gamma''-NbNi₃, +2% uniaxial strain along [001] by r2SCAN => lowest optical phonon at the zone centre (negative if imaginary) 170.3 cm⁻¹
Pb2GeSSe2 (Imm2), on the lattice of Pb2SnSSe2 by SevenNet-l3i5 (machine-learned potential) => lowest optical phonon at the zone centre (negative if imaginary) -112.7 cm⁻¹
InMg₂Rh₃ (P4/mmm, no. 123) by PBEsol => lowest optical phonon at the zone centre (negative if imaginary) 102.3 cm⁻¹, resistivity from phonons at 300 K (in the basal plane) 4.540 μΩ cm, resistivity from phonons at 300 K (along c) 5.606 μΩ cm, electron-phonon coupling constant λ 0.141, electrons' mean free path at 300 K 22.38 nm
In3Ga2P4Sb (R3m), +1.6% biaxial strain in the (0001) plane, other dimensions held by r2SCAN => lowest optical phonon at the zone centre (negative if imaginary) 31.89 cm⁻¹
BaSrZnAs2 (Cmc21) by HSE06 => lowest optical phonon at the zone centre (negative if imaginary) 60.46 cm⁻¹
CsSbZn (P6̄m2, no. 187) by PBEsol => lowest optical phonon at the zone centre (negative if imaginary) 54.28 cm⁻¹, mean lattice thermal conductivity at 300 K 2.095 W/(m K), lattice thermal conductivity across the c axis at 300 K 2.562 W/(m K), lattice thermal conductivity along the c axis at 300 K 1.162 W/(m K), mean lattice thermal conductivity at 300 K with a single isotope of each element 2.127 W/(m K)
Ag₂HgSe₄Si (I4̄2m, no. 121), +2.25% shear strain between [110] and [001] by r2SCAN => lowest optical phonon at the zone centre (negative if imaginary) 15.31 cm⁻¹
β-CCuNS (P6₃mc, no. 186), -0.5% biaxial strain in the (10-10) plane by r2SCAN => lowest optical phonon at the zone centre (negative if imaginary) 23.29 cm⁻¹, mean electronic relative permittivity 4.597, long-wavelength refractive index (mean over directions) 2.144
BaNiO₃ (P6₃mc, no. 186), +0.8% uniaxial strain along [1-100] by PBEsol => lowest optical phonon at the zone centre (negative if imaginary) 40.95 cm⁻¹
CsCuTe (P63/mmc) by BEEF-vdW => lowest optical phonon at the zone centre (negative if imaginary) 32.89 cm⁻¹
Nb₂S₃Se₃Sn (P3m1, no. 156) by r2SCAN+D3(BJ) => lowest optical phonon at the zone centre (negative if imaginary) 24.17 cm⁻¹
HfMoS₈Sn₂ (C2/m, no. 12) by HSE06 => lowest optical phonon at the zone centre (negative if imaginary) -127.8 cm⁻¹
GeSiW₂ (Pmmm, no. 47) by PET-OMAD-S (machine-learned potential) => lowest optical phonon at the zone centre (negative if imaginary) -127.5 cm⁻¹
AgO₂Rb₅Te (P4/mmm, no. 123) by PBEsol => lowest optical phonon at the zone centre (negative if imaginary) 44.35 cm⁻¹
FH₂K₃ (I4/mmm, no. 139) by PBEsol => lowest optical phonon at the zone centre (negative if imaginary) 79.00 cm⁻¹
Pd₃V (Pm3̄m, no. 221), +1.6% biaxial strain in the (111) plane by HSE06 (remark: not the ground state) => lowest optical phonon at the zone centre (negative if imaginary) 108.6 cm⁻¹
AsBrSe (P2₁/m, no. 11) by vdW-DF3-opt2 => lowest optical phonon at the zone centre (negative if imaginary) 64.98 cm⁻¹
N₆Sc₅Y (P3̄m1, no. 164) by PET-MAD-S 1.6 (machine-learned potential) => lowest optical phonon at the zone centre (negative if imaginary) 104.3 cm⁻¹
S₄Te₂Ti₃ (P3̄m1, no. 164) by r2SCAN+rVV10 => lowest optical phonon at the zone centre (negative if imaginary) 22.68 cm⁻¹
Co₂Fe₃ (C2/m, no. 12), -2.4% biaxial strain in the (001) plane by PBEsol => lowest optical phonon at the zone centre (negative if imaginary) 155.8 cm⁻¹
GeSi₉ (R3m, no. 160) by r2SCAN => lowest optical phonon at the zone centre (negative if imaginary) 74.57 cm⁻¹
CdMg₄Se₄Te (Imm2, no. 44) by PET-OMat-S (machine-learned potential) => lowest optical phonon at the zone centre (negative if imaginary) 35.84 cm⁻¹
Sc₂Se₄Sr (Fd3̄m, no. 227) by PBEsol => lowest optical phonon at the zone centre (negative if imaginary) 53.02 cm⁻¹, mean electronic relative permittivity 6.843, long-wavelength refractive index (mean over directions) 2.616, birefringence (extraordinary less ordinary index) 0.000
Mo₂SSe₂Te (Pm, no. 6) by r2SCAN+D3(BJ) => lowest optical phonon at the zone centre (negative if imaginary) 106.3 cm⁻¹
BeSe (P-3m1) by GFN1-xTB (tight binding) => lowest optical phonon at the zone centre (negative if imaginary) 92.80 cm⁻¹
V2GaC (P63/mmc), +3.6% uniaxial strain along [11-20] by PBEsol => lowest optical phonon at the zone centre (negative if imaginary) 99.17 cm⁻¹
Si₃Sn₅ (Cm, no. 8) by PBEsol => lowest optical phonon at the zone centre (negative if imaginary) 37.04 cm⁻¹
Cl₆NaRbSn₂ (R3, no. 146) by r2SCAN => lowest optical phonon at the zone centre (negative if imaginary) 43.76 cm⁻¹, mean electronic relative permittivity 3.074, long-wavelength refractive index (mean over directions) 1.753, birefringence (extraordinary less ordinary index) -0.034
AgCuIn (P2₁/m, no. 11) by PBEsol => lowest optical phonon at the zone centre (negative if imaginary) 62.97 cm⁻¹
BaO₆PtW (P312, no. 149) by PET-OMat-S (machine-learned potential) => lowest optical phonon at the zone centre (negative if imaginary) 81.95 cm⁻¹
CaSnC4N4S4 (C2) by r2SCAN => lowest optical phonon at the zone centre (negative if imaginary) 31.18 cm⁻¹
Cs₃H₄KPt₂ (P4̄m2, no. 115), on the lattice of KRb3Pt2H4 by r2SCAN => lowest optical phonon at the zone centre (negative if imaginary) 25.55 cm⁻¹, mean electronic relative permittivity 3.572, long-wavelength refractive index (mean over directions) 1.890, birefringence (extraordinary less ordinary index) -0.012